DFT results

Ba2HfZrO6 (space group P4/mmm), -2.4% biaxial strain in the (110) plane, other dimensions held by DFT-PBEsol => total energy per atom referenced to zero strain 23.26 meV atom⁻¹, half-trace of the in-plane stress tensor (compression negative) -10.98 GPa
In2PAs (space group I-42d), +1.5% uniaxial strain along [001], other dimensions held by r²SCAN+D4 => total energy per atom referenced to zero strain 1.710 meV atom⁻¹, uniaxial stress (tension positive) 1.355 GPa
IrPt3Si4 (space group Pm, #6), +1.5% (001) biaxial strain by MACE-MPA-0 (machine-learned potential) => total energy per atom referenced to zero strain 5.796 meV atom⁻¹, half-trace of the in-plane stress tensor (compression negative) 3.986 GPa
PtSn4 (space group Ccce), -1.5% uniaxial strain along [001] by PET-MAD-S 1.6 (machine-learned potential) => total energy per atom referenced to zero strain 1.507 meV atom⁻¹, uniaxial stress (tension positive) -1.279 GPa
TaTi (space group Cmmm, #65), +1% (001) biaxial strain by SevenNet-0 (machine-learned potential) => total energy per atom referenced to zero strain 0.497 meV atom⁻¹, half-trace of the in-plane stress tensor (compression negative) 0.504 GPa
wurtzite BeTe (space group P63mc, #186), -0.75% (0001) biaxial strain by vdW-DF-C09 => total energy per atom referenced to zero strain 1.680 meV atom⁻¹, half-trace of the in-plane stress tensor (compression negative) -1.638 GPa
NiFe (space group P-6m2), +3% shear strain between [1-100] and [0001] by PET-OMat-S (machine-learned potential) => total energy per atom referenced to zero strain 2.072 meV atom⁻¹, shearing stress 1.956 GPa
GeBi2Te4, freestanding sheet, -0.8% in-plane biaxial strain by MACE-MPA-0 (machine-learned potential) => total energy per atom referenced to zero strain 0.838 meV atom⁻¹, mean in-plane stress (σxx + σyy)/2 (negative in compression) -0.718 N/m
MoN (space group P63/mmc, #194), shear strain of +1.5% between the [11-20] and [1-100] directions by MACE-MPA-0 (machine-learned potential) => total energy per atom referenced to zero strain 1.370 meV atom⁻¹, shearing stress 2.948 GPa
tetragonal CdCu2GeSe4, -1.2% (001) biaxial strain by PET-OMAD-S (machine-learned potential) => total energy per atom referenced to zero strain 1.311 meV atom⁻¹, half-trace of the in-plane stress tensor (compression negative) -0.796 GPa
ordered Ge0.75Si0.25 (space group P-6m2, #187), uniaxial strain ε = +1% along [0001] by DFT-PBEsol => total energy per atom referenced to zero strain 1.052 meV atom⁻¹, uniaxial stress (tension positive) 1.568 GPa
Au5Ba (space group P6/mmm, #191), uniaxial strain ε = +1.5% along [1-100] by PET-OMAD-S (machine-learned potential) => total energy per atom referenced to zero strain 1.102 meV atom⁻¹, uniaxial stress (tension positive) 1.073 GPa